With r²SCAN+rVV10, we obtain for the reaction O-In(acac)2* + H2O → O-In(OH)(acac)* + Hacac (co-reactant's ligand exchange; following O-H* + In(acac)3 → O-In(acac)2* + Hacac; the grafted In is bonded to one O and one OH of the surface) on α-cristobalite SiO2(101) with a single-silanol density of 4.9 nm⁻² (1.63 nm² supercell) (remark: not checked against measurements) an energy of adsorption of the unreacted species (exothermic taken as negative) of -0.95 eV, a ΔE_rxn (separated reactants → separated products) of 1.50 eV, an E(separated products) − E(separated reactants) at the best site found of 0.93 eV, a ΔE (separated reactants → adsorbed products, before desorption) of 0.08 eV and an energy of desorption of the volatile reaction product of 1.42 eV.